DFT results

formula  system  method  remark  largest opening diameter after removal of the most weakly bound molecule [angstrom]  van der Waals footprint of the molecules as a fraction of the surface area  diameter of the largest pinhole in the layer [angstrom]  ⟨z_top⟩ of the adsorbed molecules relative to the surface [angstrom]
amorphous HfO2 film surface with an areal OH density of 6.7/nm²  full inhibitor layer of dichlorodimethylsilane (bound by SiMe2Cl2 + H* → SiC2H6Cl* + HCl), 1.19 nm² cell, 3.3 molecules per nm²  r2SCAN+rVV10  one patch of a glass that a learned potential made  2.9  0.86  2.3  3.1